Calculated properties

At the rev-vdW-DF2 level, AlH(CH$_{3}$) on Al/Ni-terminated NiAl(110) with 3.2 preadsorbed PF$_{3}$ per nm² (lateral cell area: 0.94 nm²) shows a nearest-neighbour Al_ads–Ni_surf distance of 2.33 Å, a shortest adsorbate-surface Al-Al bond length of 2.85 Å, a nearest-neighbour H_ads–Ni_surf distance of 1.56 Å, an Al–C bond length in the adsorbate of 1.95 Å, a C–H bond length in the adsorbate of 1.10 Å and an Al–H bond length in the adsorbate of 1.83 Å.